First-principles data

Compound; Symmetry; Functional; Result
La2Al3Sn; Pmm2; DFT-r2SCAN; "smallest principal plasma frequency 2.88 eV; max. eigenvalue of the ωp tensor 3.62 eV; plasma energy along the a direction 2.88 eV; Drude plasma frequency for E ∥ b 3.62 eV; plasma frequency for light polarized along c 3.38 eV; vF (rms) 5.20 10⁵ m/s"
FeNb8; Fmmm, no. 69; r2SCAN+rVV10; "smallest principal plasma frequency 3.88 eV; max. eigenvalue of the ωp tensor 4.22 eV; plasma energy along the a direction 3.99 eV; Drude plasma frequency for E ∥ b 4.22 eV; plasma frequency for light polarized along c 3.88 eV; vF (rms) 3.13 10⁵ m/s"
NiAs-type ScTe; -; DFT-PBEsol; "smallest principal plasma frequency 2.94 eV; max. eigenvalue of the ωp tensor 3.65 eV; plasma energy along the a direction 2.94 eV; Drude plasma frequency for E ∥ b 2.94 eV; plasma frequency for light polarized along c 3.65 eV; vF (rms) 3.46 10⁵ m/s"
Au2Pt3; R-3m, no. 166; DFT-r2SCAN; "smallest principal plasma frequency 4.54 eV; max. eigenvalue of the ωp tensor 6.37 eV; ρ0λ 8.3 10⁻¹⁶ Ω m²; resistivity–mean free path product along the most favorable axis 6.8 10⁻¹⁶ Ω m²; ρλ figure of merit along the least favorable axis 15.4 10⁻¹⁶ Ω m²; vF (rms) 4.68 10⁵ m/s"
KTa3S6; P-62m; DFT-r2SCAN; "smallest principal plasma frequency 0.10 eV; max. eigenvalue of the ωp tensor 3.05 eV; plasma energy along the a direction 3.05 eV; Drude plasma frequency for E ∥ b 3.05 eV; plasma frequency for light polarized along c 0.10 eV; vF (rms) 3.65 10⁵ m/s"
B2 NiAl; Pm-3m; DFT-r2SCAN; "smallest principal plasma frequency 7.35 eV; max. eigenvalue of the ωp tensor 7.35 eV; plasma energy along the a direction 7.35 eV; Drude plasma frequency for E ∥ b 7.35 eV; plasma frequency for light polarized along c 7.35 eV; vF (rms) 7.84 10⁵ m/s"
MnP-type PdGe; Pnma, no. 62; r2SCAN+rVV10; "smallest principal plasma frequency 4.75 eV; max. eigenvalue of the ωp tensor 5.49 eV; plasma energy along the a direction 5.49 eV; Drude plasma frequency for E ∥ b 5.29 eV; plasma frequency for light polarized along c 4.75 eV; vF (rms) 8.20 10⁵ m/s"
In3Mg2Y; Immm, no. 71; DFT-r2SCAN; "smallest principal plasma frequency 2.96 eV; max. eigenvalue of the ωp tensor 3.68 eV; plasma energy along the a direction 2.96 eV; Drude plasma frequency for E ∥ b 3.25 eV; plasma frequency for light polarized along c 3.68 eV; vF (rms) 5.05 10⁵ m/s"
VNb2TaTe8; P-1, no. 2; DFT-r2SCAN; "smallest principal plasma frequency 0.94 eV; max. eigenvalue of the ωp tensor 1.52 eV; plasma energy along the a direction 1.02 eV; Drude plasma frequency for E ∥ b 1.50 eV; plasma frequency for light polarized along c 1.07 eV; vF (rms) 2.19 10⁵ m/s"
RhNi4La; Cmmm, no. 65; DFT-r2SCAN; "smallest principal plasma frequency 3.53 eV; max. eigenvalue of the ωp tensor 3.96 eV; plasma energy along the a direction 3.53 eV; Drude plasma frequency for E ∥ b 3.62 eV; plasma frequency for light polarized along c 3.96 eV; vF (rms) 3.18 10⁵ m/s"
InNiZr; P-62m, no. 189; DFT-r2SCAN; "smallest principal plasma frequency 0.70 eV; max. eigenvalue of the ωp tensor 4.32 eV; plasma energy along the a direction 0.70 eV; Drude plasma frequency for E ∥ b 0.70 eV; plasma frequency for light polarized along c 4.32 eV; vF (rms) 3.74 10⁵ m/s"
Ni4ScP3; P4/mmm, no. 123; DFT-r2SCAN; "smallest principal plasma frequency 4.65 eV; max. eigenvalue of the ωp tensor 5.01 eV; plasma energy along the a direction 5.01 eV; Drude plasma frequency for E ∥ b 5.01 eV; plasma frequency for light polarized along c 4.65 eV; vF (rms) 4.55 10⁵ m/s"
Ir2KO6; P-31m, no. 162; DFT-r2SCAN; "smallest principal plasma frequency 0.04 eV; max. eigenvalue of the ωp tensor 1.25 eV; plasma energy along the a direction 1.25 eV; Drude plasma frequency for E ∥ b 1.25 eV; plasma frequency for light polarized along c 0.04 eV; vF (rms) 2.17 10⁵ m/s"
Ir4YCa2Ge4; I-42m, no. 121; DFT-r2SCAN; "smallest principal plasma frequency 2.29 eV; max. eigenvalue of the ωp tensor 2.71 eV; plasma energy along the a direction 2.71 eV; Drude plasma frequency for E ∥ b 2.71 eV; plasma frequency for light polarized along c 2.29 eV; vF (rms) 4.23 10⁵ m/s"
Hf3InN2; P6_3/mmc, no. 194; DFT-r2SCAN; "smallest principal plasma frequency 2.78 eV; max. eigenvalue of the ωp tensor 3.05 eV; plasma energy along the a direction 3.05 eV; Drude plasma frequency for E ∥ b 3.05 eV; plasma frequency for light polarized along c 2.78 eV; vF (rms) 3.61 10⁵ m/s"
Al5ZnO8; F-43m, no. 216; DFT-r2SCAN; "smallest principal plasma frequency 3.04 eV; max. eigenvalue of the ωp tensor 3.04 eV; plasma energy along the a direction 3.04 eV; Drude plasma frequency for E ∥ b 3.04 eV; plasma frequency for light polarized along c 3.04 eV; vF (rms) 6.18 10⁵ m/s"
TaB; Cmcm; DFT-r2SCAN; "smallest principal plasma frequency 4.40 eV; max. eigenvalue of the ωp tensor 5.48 eV; plasma energy along the a direction 4.40 eV; Drude plasma frequency for E ∥ b 5.41 eV; plasma frequency for light polarized along c 5.48 eV; vF (rms) 7.52 10⁵ m/s"